crystal, theory, remark, result
Au(111) on TiRe(111), r²SCAN+rVV10, -, ideal work of separation 3.62 J/m^2; minimum distance across the interface d_min 2.69 angstrom; CPD 0.905 eV
LaTe(100) on BPO4(100), r²SCAN+rVV10, this method failed a lab check: work of separation, ideal work of separation 0.590 J/m^2
"C2/c Bi2Ti4O11(201) on P-3m1 HfSe2(0001), fit 2", r²SCAN+rVV10, -, ideal work of separation 0.316 J/m^2; minimum distance across the interface d_min 2.98 angstrom; dipole potential step across the interface 0.283 eV
SrS2(112) on FeSe2(010), r²SCAN+rVV10, -, ideal work of separation 0.783 J/m^2; minimum distance across the interface d_min 2.38 angstrom; dipole potential step across the interface -1.11 eV
Cr(100) on LaTe(100), r²SCAN+rVV10, -, ideal work of separation 1.48 J/m^2; minimum distance across the interface d_min 2.86 angstrom; CPD 1.04 eV
"Si2CN4(100) on CsPbF3(100), coincidence cell 2", r²SCAN+rVV10, -, ideal work of separation 1.07 J/m^2; minimum distance across the interface d_min 1.63 angstrom; dipole potential step across the interface 2.36 eV
NbAs2(001) on trigonal Si3N4(10-10), r²SCAN+rVV10, this method failed a lab check: work of separation, ideal work of separation 2.39 J/m^2
"Nb3Ge(100) on Ge2Sb2Te5(0001), coincidence cell 2", r²SCAN+rVV10, this method failed a lab check: work of separation, ideal work of separation 2.25 J/m^2
"CaAg(001) on HfIr3(100), coincidence cell 3", r²SCAN+rVV10, -, ideal work of separation 3.28 J/m^2; minimum distance across the interface d_min 2.73 angstrom; CPD -2.02 eV
P4mm BaTiO3(100) on Fm-3m Ba2MgWO6(100), r²SCAN+rVV10, -, ideal work of separation 2.94 J/m^2; minimum distance across the interface d_min 1.85 angstrom; dipole potential step across the interface 2.82 eV
As2Te3(001) on KDyS2(10-11), r²SCAN+rVV10, -, ideal work of separation 0.411 J/m^2; minimum distance across the interface d_min 3.20 angstrom; dipole potential step across the interface 1.08 eV
Im-3m Na(110) on P21/c HfO2(111), r²SCAN+rVV10, this method failed a lab check: work of separation, ideal work of separation 0.632 J/m^2
Cu2SiS3(010) on hexagonal MoTe2(0001), r²SCAN+rVV10, -, ideal work of separation 0.249 J/m^2; minimum distance across the interface d_min 3.55 angstrom; dipole potential step across the interface 0.00301 eV
"In(001) on Rh2P(111), coincidence cell 2", r²SCAN+rVV10, -, ideal work of separation 2.18 J/m^2; minimum distance across the interface d_min 2.66 angstrom; CPD -0.572 eV
Bi2Se3(0001) on cubic HfO2(111), r²SCAN+rVV10, -, ideal work of separation 0.294 J/m^2; minimum distance across the interface d_min 3.17 angstrom; dipole potential step across the interface -0.128 eV
Cu2CdSiTe4(001) on CaS(100), r²SCAN+rVV10, -, ideal work of separation 0.488 J/m^2; minimum distance across the interface d_min 2.26 angstrom; dipole potential step across the interface 1.02 eV
SrPd5(0001) on VRh3(111), r²SCAN+rVV10, -, ideal work of separation 4.12 J/m^2; minimum distance across the interface d_min 2.68 angstrom; CPD -0.0447 eV
Fm-3m Au(100) on P-4m2 HgCdTe2(001) [zincblende (100)], r²SCAN+rVV10, this method failed a lab check: work of separation, ideal work of separation 0.835 J/m^2
BaZnO2(01-12) on GaSb(100), r²SCAN+rVV10, -, ideal work of separation 1.30 J/m^2; minimum distance across the interface d_min 1.90 angstrom; dipole potential step across the interface -1.51 eV
hexagonal C(0001) on Cu2SiS3(010), r²SCAN+rVV10, this method failed a lab check: work of separation, ideal work of separation 0.270 J/m^2
NaLuS2(0001) on NaHF2(01-12), r²SCAN+rVV10, -, ideal work of separation 0.402 J/m^2; minimum distance across the interface d_min 2.25 angstrom; dipole potential step across the interface -0.941 eV
ScNiBi(110) on CuGaS2(110), r²SCAN+rVV10, -, ideal work of separation 1.30 J/m^2; minimum distance across the interface d_min 2.23 angstrom; dipole potential step across the interface -1.11 eV
"AlInN2(100) [wurtzite (11-20)] on hexagonal GaN(11-20), coincidence cell 2", r²SCAN+rVV10, -, ideal work of separation 4.75 J/m^2; minimum distance across the interface d_min 1.89 angstrom; dipole potential step across the interface 0.128 eV
Hf(0001) on trigonal La2O3(0001), r²SCAN+rVV10, this method failed a lab check: work of separation, ideal work of separation 1.82 J/m^2
PbTe(100) on InSb(100), r²SCAN+rVV10, -, ideal work of separation 0.678 J/m^2; minimum distance across the interface d_min 3.15 angstrom; dipole potential step across the interface -0.102 eV
TiN(001) on LiF(001) (rock salt structure), r²SCAN+rVV10, this method failed a lab check: a work of adhesion's change between two substrates, ideal work of separation 0.440 J/m^2; W_adh (upper limit 2 × metal surface energy) 0.443 J/m^2; θc 139 deg
CdF2(110) on CuGaS2(110), r²SCAN+rVV10, -, ideal work of separation 1.12 J/m^2; minimum distance across the interface d_min 1.86 angstrom; dipole potential step across the interface -1.19 eV
"Na2O(110) on Si(110), coincidence cell 3", r²SCAN+rVV10, -, ideal work of separation 2.09 J/m^2; minimum distance across the interface d_min 1.73 angstrom; dipole potential step across the interface -3.93 eV
"CaHBr(001) on GaAs(100), coincidence cell 2", r²SCAN+rVV10, -, ideal work of separation 0.384 J/m^2; minimum distance across the interface d_min 3.05 angstrom; dipole potential step across the interface -0.0297 eV
NdSe2(100) on monoclinic Ga2O3(100), r²SCAN+rVV10, -, ideal work of separation 0.388 J/m^2; minimum distance across the interface d_min 2.88 angstrom; dipole potential step across the interface -0.492 eV
I4/m Ba2CaWO6(001) on Pnma SrSnO3(010), r²SCAN+rVV10, -, ideal work of separation 2.84 J/m^2; minimum distance across the interface d_min 2.00 angstrom; dipole potential step across the interface -2.23 eV
Fm-3m Al(111) on I41/amd GdVO4(100), r²SCAN+rVV10, this method failed a lab check: work of separation, ideal work of separation 0.837 J/m^2